DFT results

AlAs (F-43m) with Te on 6.25% of the As sites (1.4×10²¹ cm⁻³) (periodic array of neutral dopants, at the undoped r2SCAN lattice, no spin-orbit coupling) was studied in HSE06 on r2SCAN geometries (remark: not checked against measurements), where its E_F relative to the CB edge equals 0.488 eV.
Within transition-state theory on RPBE//r2SCAN+rVV10, the reaction Zn-O-H* + Ti(OMe)4 → Zn-O-Ti(OMe)3* + MeOH (next cycle's ligand exchange; following O-H* + ZnMe2 → O-ZnMe* + CH4 and then O-ZnMe* + H2O → O-Zn(OH)* + CH4; the grafted Zn is bonded to one O and one OH of the surface) on α-cristobalite SiO2(101) with 4.9 single silanols per nm² (1.63 nm² cell) (remark: r2SCAN+rVV10 missed its lab check on barriers) is found to have a log10 of the rate constant (s⁻¹) for reaction from the adsorbed state at 100 °C of 4.6, a log10 of the rate constant (s⁻¹) for reaction from the adsorbed state at 200 °C of 6.3, a log10 of the rate constant (s⁻¹) for reaction from the adsorbed state at 300 °C of 7.4 and a log10 of the rate constant (s⁻¹) for reaction from the adsorbed state at 400 °C of 8.2.
Within RPBE//rev-vdW-DF2, the reaction Ru(CH2CHCH2)2(cod)* → Ru(CH2CHCH2)2* + cod* on Ru(0001) precovered with 7.5 CO per nm² (1.59 nm² cell, cod: 1,5-cyclooctadiene) (remark: only an estimate, as no saddle converged; the clean surface's value is doubtful) is found to have a ΔE_a,app (covered − clean), with gas-phase reference states of 2.40 eV.
The band of the twist of CH2 bonded to C and N (mixed with the rock of CH3 bonded to C; 4 modes per cell) at the reacting site after the step Hf(NEtMe)4 → Hf(NEtMe)3* + NEtMe* on bare Ge(100), with buckled dimers (p(2×2)) (1.3 nm² cell) was studied in GGA-PBEsol (remark: another conformer than in r2SCAN+rVV10; the product may have lower forms), where its intensity-weighted centroid of the harmonic frequencies equals 1257 cm^-1.
Within r2SCAN on HSE06 geometries, the (Hf(Al) + Va(Al)) complex in AlN (charge +1, spin 3/2, about Cs symmetry, nucleus: N with 3 Al at 1.87 to 1.89 Å, with the most spin, mean of 2 alike) (remark: the ground state is unsure) is found to have a C_Q(¹⁴N) of 5.39 MHz and a site spin magnetisation (Voronoi-cell integration) of 0.810 electrons.
An O atom (of a hydroxyl; neighbours Ga at 1.85 Å (which has 4 O), In at 2.35 Å (6 O), In at 2.49 Å (6 O); H at 1.013 Å; 1.01 Å from the defect) at interstitial H (charge +1; as a hydroxyl; nearest metals Ga at 2.4 Å, In at 2.8 Å, Ga at 2.8 Å, In at 3.0 Å and Ga at 3.1 Å) in amorphous indium-gallium oxide (1:2 In:Ga) was studied in r²SCAN (remark: such values missed their lab check; a learned potential made the glass), where its NQCC C_Q for ¹⁷O equals -4.54 MHz and its asymmetry η_Q of the quadrupole coupling tensor equals 0.45.
Within HSE, N on C's site next to a vacancy of C in 4H-SiC [P63mc] (on the hexagonal site of C and the quasi-cubic site of C, net spin 1 μB at charge 0 and 0 μB at charge -1) (remark: such energies were too low in their lab check) is found to have a vertical emission energy for radiative electron capture at charge state 0 of 0.53 eV, an E_abs for electron photoemission to the conduction band from q = -1 (vertical) of 1.51 eV, a vertical photoluminescence energy for hole capture at charge -1 of 1.63 eV and a vertical hole photoionization energy of the defect in charge state 0 of 2.61 eV.
A vacancy on N's site in wurtzite GaN [P63mc] (charge +1) was studied in PBEsol (partly with r2SCAN force constants) + T-matrix (remark: not checked against measurements; the defect's scattering is probably a little low; a charged defect's resonance can depend on the cell's size; a lower structure may have been missed; this charge state may not be the stable one), where its lowest phonon scattering resonance frequency (sharp or broad) from phase-shift analysis equals 2.5 THz.
An O atom (bonded to 2 In and 1 Ga at 1.83 to 2.11 Å) in amorphous indium-gallium oxide (1:1 In:Ga) (no defects, quench #8) was studied in HSE06 on r2SCAN geometries (remark: such values missed their lab check; a learned potential made the glass), where its NQCC C_Q for ¹⁷O equals 5.75 MHz.
Within DD-r2SCAN, the (Mg(Hf) + Ti(Hf)) complex in ferroelectric orthorhombic HfO2 (most stable configuration of each charge state) (remark: the pair may not be bound; the supercell may bias an open shell's anisotropy; not checked against measurements) is found to have a strain derivative of the defect formation energy, dE_f/dε, for biaxial tension in the (001) plane, q = -3, E_F at the VBM of -32 meV/% and a formation energy change per unit tensile strain under [100] uniaxial stress, q = -3, E_F at the valence band maximum of 43 meV/%.
An O atom (bonded to 1 In, 2 Ga and 1 Zn; 2.85 Å from the defect) at an O vacancy holding one H (charge +1; as H on metal; the missing O was bonded to 1 In, 1 Ga and 1 Zn; nearest metals Zn at 2.0 Å, Ga at 2.0 Å, In at 2.9 Å, Ga at 3.1 Å and Ga at 3.2 Å) in amorphous mixed oxide of indium, gallium and zinc in the atomic proportions 1:2:1 was studied in HSE06 on r2SCAN geometries (remark: such values missed their lab check; a learned potential made the glass), where its NQCC C_Q for ¹⁷O equals 2.61 MHz.
The (Bi(Si) + N(i)) complex in Si (most stable configuration of each charge state) was studied in DD-r2SCAN, where its P_min (q = +1, E_F at VBM), lowest principal value of the elastic dipole tensor P_ij (P > 0 for expansion) equals 6.1 eV, its intermediate principal value of the elastic dipole tensor (positive = expansive) for charge state +1, Fermi level at the VBM equals 13.1 eV and its P_max(q = +1, E_F = E_VBM), largest eigenvalue of the elastic dipole tensor (positive = expansion) equals 22.1 eV.
Within r2SCAN+rVV10//rev-vdW-DF2, RuCl4 adsorbed on Al/Ru-terminated RuAl(110) (remark: the same calculation in rev-vdW-DF2 missed its lab check; may be bound too weakly, as this method favours another spin; the slab's lower magnetic state isn't used) is found to have an adsorption energy E_ads (negative = bound) of -6.32 eV and a formation energy (reference species: Ru(s), HCl(g), H2(g)) of -4.46 eV.
O/Rh(111) with 12.1 O atoms nm⁻² adsorbed on the originally clean surface (0.75 nm² surface cell) was studied in r2SCAN+rVV10 (remark: a rebuilt layer, which a real surface needn't reach; from a provisional projection; r2SCAN+rVV10's magnetism here may be an artefact), where its average ICOHP of the O-Rh bonds for added O coordinated to 3 Rh equals -3.37 eV and its average covalent bond order ICOBI between O and Rh for newly added O bonded to 3 Rh equals 0.47.
the reaction Al(CH3)* + H* → Al* + CH4* on Al/Cu-terminated η2-CuAl(001) (axes b < c < a) was studied in harmonic transition-state theory on rev-vdW-DF2 (remark: this method missed its lab check on barriers; a lower minimum lies just before the saddle), where its log10(k_f/s⁻¹) at 200 °C, per site at unit coverages equals -1.8, its log10(k_f/s⁻¹) at 300 °C, per site at unit coverages equals 0.8 and its log10(k_f/s⁻¹) at 400 °C, per site at unit coverages equals 2.5.
A Si dangling bond (backed by two Si and one O) (charge +1; 1.0 Å into the Si from the Si/SiO2 interface at the channel's lower face; nearest its centre are Si at 0.0 Å, O at 1.6 Å and Si at 2.3 Å) in a stack of Si(001)/SiO2/Hf0.5Zr0.5O2 stack was studied in PBEsol on HSE06 geometries (remark: atoms' shifts narrowly missed their lab check; one small model of the interface), where its defect-induced ΔE_B(Si 2p) (initial state, one atom 4.2 Å from the defect center, lower of 2 distinct values there) equals 0.25 eV, its defect-induced chemical shift of the silicon 2p binding energy (initial state, one atom, higher-valued of 2 environments at 4.2 Å from the defect centre) equals 0.34 eV and its defect-induced initial-state O 1s CLS of a single atom at 4.5 Å from the centre of the defect equals 0.25 eV.